First-principles data

compound	case	method	remark	result
CH3CCH adsorbed on Ru(0001)	-	optB88-vdW//rev-vdW-DF2	the same calculation in rev-vdW-DF2 missed its lab check	adsorption energy, with more negative values meaning stronger binding -2.91 eV; E_form using CH₄ gas and H₂ gas as references 1.86 eV
an isolated pair of neutral Cs and Os atoms	lowest electronic state found, relative to the separate atoms	scalar-relativistic r2SCAN	not checked against measurements; lacks spin-orbit coupling, which matters here	two-body interaction energy at 2 Å separation 2.297 eV; two-body interaction energy at 2.2 Å separation 0.305 eV; two-body interaction energy at 2.4 Å separation -0.804 eV; two-body interaction energy at 2.6 Å separation -1.364 eV
Be–La pair (neutral atoms, isolated)	lowest-energy electronic solution found, vs. two non-interacting atoms	scalar-relativistic Hartree-Fock	not checked against measurements	two-body interaction energy at 1.5 Å separation 9.156 eV; two-body interaction energy at 1.6 Å separation 6.657 eV; two-body interaction energy at 1.8 Å separation 3.321 eV; two-body interaction energy at 2 Å separation 1.554 eV; two-body interaction energy at 2.2 Å separation 0.568 eV; two-body interaction energy at 2.4 Å separation -0.017 eV
isolated system of two neutral gold atoms	lowest-energy electronic solution found, vs. two non-interacting atoms	scalar-relativistic MP2	not checked against measurements	two-body interaction energy at 0.45 Å separation 8157.9 eV; two-body interaction energy at 0.9 Å separation 580.6 eV; two-body interaction energy at 1 Å separation 362.2 eV; two-body interaction energy at 1.1 Å separation 232.5 eV; two-body interaction energy at 1.2 Å separation 150.2 eV; two-body interaction energy at 1.3 Å separation 97.34 eV
amorphous HfO₂ with 6.7 OH/nm²	tetrakis(dimethylamido)zirconium adsorbed, 1.19 nm² of surface per supercell	transition-state theory on ωB97M-V//r2SCAN+rVV10	not checked against measurements; one patch of a glass that a learned potential made	Arrhenius activation energy Ea,des for desorption of the intact molecule, T = 250 °C 0.91 eV; base-10 logarithm of the rate constant for desorption of the intact molecule in s⁻¹ at 150 °C 9.0; base-10 logarithm of the rate constant for desorption of the intact molecule in s⁻¹ at 250 °C 11.1; base-10 logarithm of the rate constant for desorption of the intact molecule in s⁻¹ at 350 °C 12.5
dissociation of adsorbed CNH into adsorbed CN and H on the Ni/Si-terminated NiSi(111) surface	-	harmonic transition-state theory on rev-vdW-DF2	this method missed its lab check on barriers	log10 of the forward rate coefficient in s⁻¹ at 200 °C 2.3; log10 of the forward rate coefficient in s⁻¹ at 300 °C 4.2; log10 of the forward rate coefficient in s⁻¹ at 400 °C 5.5; log10 kb (s⁻¹ per site, unit coverages) at 300 °C 1.2
gas-phase reaction PH3 → PH2 + H	-	ωB97M(2)//PBE0-D3(BJ)	-	ΔH_rxn at 298 K 346.1 kJ/mol
amorphous InGaZnO_x (In/Ga/Zn molar ratio 1/2/1)	Ga atom (neighbours O at 1.86, 1.90 and 1.98 Å; H at 1.55 Å; nearest metal Zn at 2.86 Å; 1.55 Å from the defect) at an O vacancy holding one H (charge -1; as H on metal; the missing O was bonded to 3 Ga; nearest metals In at 1.6 Å, Zn at 1.7 Å, In at 2.6 Å, Ga at 2.7 Å and Zn at 3.9 Å)	HSE06 on r2SCAN geometries	such values missed their lab check; a learned potential made the glass; metals trap two of the electrons, and in HSE06 such forms are almost never as stable as charge +1	⁷¹Ga quadrupolar coupling constant C_Q -35.1 MHz; EFG tensor asymmetry 0.30